r²SCAN gives sphalerite-type Al0.67Sc0.33N with Mg and Ti occupying 2.08% and 2.08% of the cation sublattice, respectively (stress-free, one quasi-random Al30Sc16TiMgN48 cell) (remark: not checked against measurements) a total energy difference with respect to the wurtzite phase of 110.8 meV per formula unit.
LDA predicts that zinc blende AlN with Zn on 18.8% of the cation sites and compensating vacancies on 6.25% of the N sites (stress-free, one quasi-random Al39Zn9N45 cell) (remark: not checked against measurements) has a total energy difference with respect to the wurtzite phase of 74.1 meV per formula unit.
r2SCAN+rVV10 gives layered hexagonal AlN (layers constrained to be planar) with 25% of the cations replaced by Sc atoms that fill adjacent basal planes one after another (stress-free, Al36Sc12N48 cell) (remark: not checked against measurements) a total energy difference with respect to the wurtzite phase of 130.0 meV per formula unit.
HSE06 on r2SCAN+rVV10 geometries predicts that rock salt GaN with Mg on 25% of the cation sites and Ta on 12.5% of the cation sites (stress-free, one quasi-random Ga30Mg12Ta6N48 cell) (remark: the same calculation in r2SCAN+rVV10 missed its lab check) has a total energy difference with respect to the wurtzite phase of 424.0 meV per formula unit.
r2SCAN+rVV10 gives indium-doped AlN, rocksalt phase, doping level 8.33% of cation sites (stress-free, one quasi-random Al44In4N48 cell) (remark: this method missed its lab check) a total energy difference with respect to the wurtzite phase of 383.1 meV per formula unit.
r2SCAN+rVV10 predicts that indium-doped Al0.67Sc0.33N, rocksalt phase, doping level 12.5% of cation sites (stress-free, one quasi-random Al26Sc16In6N48 cell) (remark: this method missed its lab check) has a total energy difference with respect to the wurtzite phase of 169.3 meV per formula unit.
r2SCAN+rVV10 predicts that zinc blende AlN with Cr on 25% of the cation sites (stress-free, one quasi-random Al36Cr12N48 cell) (remark: not checked against measurements; a structure has almost no gap, so the k-mesh may be too coarse; an electronic state is unsure) has a total energy difference with respect to the wurtzite phase of 17.2 meV per formula unit.
PBEsol gives layered hexagonal GaN co-doped with 4.17 cat% Zn and 4.17 cat% Ti, held flat (stress-free, one quasi-random Ga44Zn2Ti2N48 cell) (remark: not checked against measurements) a total energy difference with respect to the wurtzite phase of 414.3 meV per formula unit.
LDA predicts that Li/V co-doped rocksalt AlN with 4.17% Li and 4.17% V on the cation sites (stress-free, one quasi-random Al44Li2V2N48 cell) (remark: the same calculation in r2SCAN+rVV10 missed its lab check) has a total energy difference with respect to the wurtzite phase of 139.0 meV per formula unit.
LDA predicts that Be/Si co-doped rocksalt AlN with 12.5% Be and 12.5% Si on the cation sites (stress-free, one quasi-random Al36Be6Si6N48 cell) (remark: the same calculation in r2SCAN+rVV10 missed its lab check) has a total energy difference with respect to the wurtzite phase of 294.9 meV per formula unit.
r2SCAN+rVV10 predicts that sphalerite-type GaN with Zn and Hf occupying 4.17% and 4.17% of the cation sublattice, respectively (stress-free, one quasi-random Ga44Zn2Hf2N48 cell) (remark: not checked against measurements) has a total energy difference with respect to the wurtzite phase of 24.8 meV per formula unit.
LDA gives rock salt AlN with Y on 16.7% of the cation sites (stress-free, one quasi-random Al40Y8N48 cell) (remark: the same calculation in r2SCAN+rVV10 missed its lab check) a total energy difference with respect to the wurtzite phase of 258.6 meV per formula unit.